Calculated properties

[r²SCAN with HSE06's shift] As–Se–S glass (8 at.% As, 9 at.% Se and 83 at.% S) (remark: a learned potential made the glass; this method failed a lab check: Tauc gap, between like materials): theoretical Tauc band gap = 2.197 eV
[r²SCAN with HSE06's shift] SiHfAlOx glass (Si:Hf:Al = 37:34:29) (remark: a learned potential made the glass): theoretical Tauc band gap = 5.991 eV, refractive index at 633 nm = 1.736
[r²SCAN with HSE06's shift] Ge–As–Sb–Se glass (12 at.% Ge, 31 at.% As, 9 at.% Sb and 48 at.% Se) (remark: a learned potential made the glass; this method failed a lab check: Tauc gap, between like materials): theoretical Tauc band gap = 1.319 eV
[r²SCAN with HSE06's shift] amorphous Bi57Ta21Hf13Zn9 oxide (remark: a learned potential made the glass): theoretical Tauc band gap = 3.423 eV, refractive index at 633 nm = 2.333
[r²SCAN with HSE06's shift] Ge–Sb–Te glass (29 at.% Ge, 7 at.% Sb and 64 at.% Te) (remark: a learned potential made the glass; this method failed a lab check: Tauc gap, between like materials): theoretical Tauc band gap = 0.562 eV
[r²SCAN with HSE06's shift] HfNbYLaOx glass (Hf:Nb:Y:La = 58:20:12:10) (remark: a learned potential made the glass): theoretical Tauc band gap = 4.354 eV, refractive index at 633 nm = 2.123
[r²SCAN with HSE06's shift] In–Ge–Te–S glass (7 at.% In, 9 at.% Ge, 72 at.% Te and 12 at.% S) (remark: a learned potential made the glass; this method failed a lab check: Tauc gap, between like materials): theoretical Tauc band gap = 0.562 eV
[r²SCAN with HSE06's shift] ZrLuOx glass (Zr:Lu = 95:5) (remark: a learned potential made the glass): theoretical Tauc band gap = 5.162 eV, refractive index at 633 nm = 2.171
[r²SCAN with HSE06's shift] Ga–Se glass (8 at.% Ga and 92 at.% Se) (remark: a learned potential made the glass; this method failed a lab check: Tauc gap, between like materials): theoretical Tauc band gap = 1.351 eV
[r²SCAN with HSE06's shift] TiGaSiOx glass (Ti:Ga:Si = 53:30:17) (remark: a learned potential made the glass): theoretical Tauc band gap = 4.195 eV, refractive index at 633 nm = 2.045
[r²SCAN with HSE06's shift] amorphous Si78Mg22 oxynitride with 62% N (remark: a learned potential made the glass): theoretical Tauc band gap = 5.017 eV, refractive index at 633 nm = 1.850
[r²SCAN with HSE06's shift] AlSiSrOx glass (Al:Si:Sr = 47:33:20) (remark: a learned potential made the glass): theoretical Tauc band gap = 6.037 eV, refractive index at 633 nm = 1.596
[r²SCAN with HSE06's shift] Si-Zr-B-O-N glass (cation ratio Si:Zr:B = 77:15:8, N/(N+O) = 0.55) (remark: a learned potential made the glass): theoretical Tauc band gap = 3.810 eV, refractive index at 633 nm = 1.916
[r²SCAN with HSE06's shift] Si-Al-O-N glass (cation ratio Si:Al = 92:8, N/(N+O) = 0.75) (remark: a learned potential made the glass): theoretical Tauc band gap = 4.919 eV, refractive index at 633 nm = 1.920
[r²SCAN with HSE06's shift] HfLaBaOx glass (Hf:La:Ba = 59:30:11) (remark: a learned potential made the glass): theoretical Tauc band gap = 5.393 eV, refractive index at 633 nm = 2.059
[r²SCAN with HSE06's shift] amorphous Si72Al19B9 oxynitride with 65% N (remark: a learned potential made the glass): theoretical Tauc band gap = 4.904 eV, refractive index at 633 nm = 1.862